r²SCAN gives an O atom (bonded to 1 In and 2 Ga; 3.71 Å from the defect) at an O vacancy holding one H (charge +1; as H on metal; the missing O was bonded to 1 In, 1 Ga and 2 Zn; nearest metals Ga at 1.9 Å, Zn at 2.4 Å, Zn at 2.5 Å, In at 2.8 Å and Ga at 3.3 Å) in a-InGaZnO4 model prepared by cooling at 270 K/ps (remark: such values missed their lab check; a learned potential made the glass) a ¹⁷O quadrupolar coupling constant C_Q of 5.45 MHz and a ηQ of 0.39.